Within PET-OMat-S (machine-learned potential), ordered Ba0.5Sr0.5TiO3 (I4mm) (+2% isotropic strain within the (100) plane) is found to have an energy relative to the unstrained cell of 7.074 meV/atom and a mean in-plane stress, positive in tension of 4.213 GPa.

Within PET-OMat-S (machine-learned potential), CaMgCo2Al8 (Cmmm) (+2% isotropic strain within the (001) plane) is found to have an energy relative to the unstrained cell of 3.232 meV/atom and a mean in-plane stress, positive in tension of 1.310 GPa.

Within vdW-DF, 1T-stannic selenide (P-3m1) (+2% isotropic strain within the (0001) plane) is found to have an energy relative to the unstrained cell of 6.623 meV/atom and a mean in-plane stress, positive in tension of 1.679 GPa.

Within PET-OMAD-S (machine-learned potential), TiNbAlC (P-6m2) (+1.6% isotropic strain within the (0001) plane) is found to have an energy relative to the unstrained cell of 6.499 meV/atom and a mean in-plane stress, positive in tension of 4.520 GPa.

PbCd2SSe2 (P-3m1) ((0001) in-plane biaxial strain of +3.6%, no out-of-plane cell relaxation) was studied in PBE, where its energy relative to the unstrained cell equals 23.90 meV/atom and its mean in-plane stress, positive in tension equals 3.995 GPa.

alpha-quartz SiO2 (P3221) (+2% biaxial strain in the (0001) plane) was studied in r²SCAN+D3(BJ)-ATM, where its energy relative to the unstrained cell equals 2.888 meV/atom and its mean in-plane stress, positive in tension equals 1.752 GPa.

Within PBE+D3(BJ), ordered In0.5Ga0.5Se0.5Te0.5 (R3m) (-2.4% isotropic strain within the (0001) plane) is found to have an energy relative to the unstrained cell of 9.258 meV/atom and a mean in-plane stress, positive in tension of -2.127 GPa.

Within rigid-ion Morse (force field), Ge2SnSiO8 (Pm) (-1% biaxial strain in the (001) plane) is found to have an energy relative to the unstrained cell of 2.855 meV/atom and a mean in-plane stress, positive in tension of -4.734 GPa.

Within PET-OMat-S (machine-learned potential), Ti3Se2O4 (C2) (+1.5% isotropic strain within the (001) plane) is found to have an energy relative to the unstrained cell of 1.305 meV/atom and a mean in-plane stress, positive in tension of 0.560 GPa.

Within PBE, GaAlSb2 (P3m1) (-4.5% biaxial strain in the (11-20) plane) is found to have an energy relative to the unstrained cell of 39.13 meV/atom and a mean in-plane stress, positive in tension of -4.505 GPa.

Within PET-OMAD-S (machine-learned potential), ordered Ta2.5Nb0.5Sb (P-4m2) (-2% isotropic strain within the (001) plane) is found to have an energy relative to the unstrained cell of 18.40 meV/atom and a mean in-plane stress, positive in tension of -8.453 GPa.

Within SevenNet-0 (machine-learned potential), In4PAsSb2 (R3m) (+1% biaxial strain in the (0001) plane) is found to have an energy relative to the unstrained cell of 1.125 meV/atom and a mean in-plane stress, positive in tension of 0.569 GPa.

Within PBEsol, 2H-SiC (P63mc) (+1.5% biaxial strain in the (10-10) plane, other dimensions held) is found to have an energy relative to the unstrained cell of 8.111 meV/atom and a mean in-plane stress, positive in tension of 8.191 GPa.

Within PBE+D3(BJ), CdAuP3 (C2/m) (-1% biaxial strain in the (010) plane) (remark: doubtful: it includes the strain energy of another functional's geometry) is found to have an energy relative to the unstrained cell of 2.248 meV/atom.

Within PBEsol, ordered In0.4Al0.6P (Imm2) ((100) in-plane biaxial strain of +2%, no out-of-plane cell relaxation) is found to have an energy relative to the unstrained cell of 10.02 meV/atom and a mean in-plane stress, positive in tension of 3.459 GPa.

CaMgF4 (P4/mmm) (-1% isotropic strain within the (100) plane) was studied in PET-OMat-S (machine-learned potential), where its energy relative to the unstrained cell equals 1.136 meV/atom and its mean in-plane stress, positive in tension equals -1.530 GPa.

Sn2GeSi (R3m) (+3.6% biaxial strain in the (0001) plane, other dimensions held) was studied in GFN1-xTB (tight binding), where its energy relative to the unstrained cell equals 31.19 meV/atom and its mean in-plane stress, positive in tension equals 4.569 GPa.

SnSi2O6 (C2) (-1.6% isotropic strain within the (001) plane) was studied in SevenNet-0+D3(BJ) (machine-learned potential), where its energy relative to the unstrained cell equals 1.443 meV/atom and its mean in-plane stress, positive in tension equals -1.057 GPa.

A sheet of Mo4SSeTe6 (+1.5% biaxial strain in its plane) was studied in PET-MAD-S 1.6 (machine-learned potential), where its energy relative to the unstrained cell equals 4.526 meV/atom and its mean in-plane stress, positive in tension equals 2.652 N/m.

ordered W0.75Mo0.25O3 (Pmm2) (-0.8% isotropic strain within the (001) plane) was studied in r2SCAN, where its energy relative to the unstrained cell equals 2.407 meV/atom and its mean in-plane stress, positive in tension equals -3.410 GPa.

ordered In0.5Ga0.25Al0.25Sb (Fmm2) (+1.5% isotropic strain within the (001) plane) was studied in MACE-MPA-0+D3(BJ) (machine-learned potential), where its energy relative to the unstrained cell equals 2.333 meV/atom and its mean in-plane stress, positive in tension equals 0.783 GPa.

Within rev-vdW-DF2, MoSSe (P-6m2) ([1-100]–[0001] shear strain: +2.25%) is found to have an energy relative to the unstrained cell of 0.526 meV/atom and a shear stress of 0.373 GPa.

Within PET-MAD-S 1.6 (machine-learned potential), La3Ti2AlO9 (P4/mmm) ((100) in-plane biaxial strain of +2%, no out-of-plane cell relaxation) is found to have an energy relative to the unstrained cell of 11.69 meV/atom and a mean in-plane stress, positive in tension of 7.641 GPa.

Within PBEsol, yuanjiangite (AuSn) (-2% uniaxial strain parallel to [11-20]) (remark: doubtful) is found to have an energy relative to the unstrained cell of 0.430 meV/atom.

Ni3PtSi4 (Pm) (+2.4% strain along [001], no Poisson relaxation) was studied in PET-OMAD-S (machine-learned potential), where its energy relative to the unstrained cell equals 5.150 meV/atom and its uniaxial stress, positive in tension equals 5.336 GPa.

Within PET-MAD-S 1.6 (machine-learned potential), Ba2PtAuAs2 (P-6m2) (-1.5% biaxial strain in the (11-20) plane) is found to have an energy relative to the unstrained cell of 3.817 meV/atom and a mean in-plane stress, positive in tension of -1.592 GPa.

Within GFN1-xTB (tight binding), Ga7AlAs8 (Cm) (+2% biaxial strain in the (100) plane, other dimensions held) is found to have an energy relative to the unstrained cell of 7.696 meV/atom and a mean in-plane stress, positive in tension of 2.488 GPa.

ordered Ba0.5Ca0.5Hf0.5Zr0.5O3 (I-4) (-0.5% isotropic strain within the (100) plane) was studied in MACE-MPA-0 (machine-learned potential), where its energy relative to the unstrained cell equals 0.703 meV/atom and its mean in-plane stress, positive in tension equals -1.596 GPa.

Sn4GeSi7 (Pm) ((001) in-plane biaxial strain of -3%, no out-of-plane cell relaxation) was studied in PBEsol, where its energy relative to the unstrained cell equals 26.44 meV/atom and its mean in-plane stress, positive in tension equals -6.015 GPa.

wurtzite boron nitride (+0.75% isotropic strain within the (0001) plane) was studied in PBE+D3(BJ), where its energy relative to the unstrained cell equals 1.926 meV/atom and its mean in-plane stress, positive in tension equals 7.837 GPa.

Ga2AlP3 (C222) (+1.5% isotropic strain within the (010) plane) was studied in PET-OMAD-S (machine-learned potential), where its energy relative to the unstrained cell equals 3.238 meV/atom and its mean in-plane stress, positive in tension equals 1.716 GPa.

Within r2SCAN, ordered Hf0.25Zr0.5Ti0.25Si (Pm) (-1% isotropic strain within the (001) plane) is found to have an energy relative to the unstrained cell of 3.568 meV/atom and a mean in-plane stress, positive in tension of -3.419 GPa.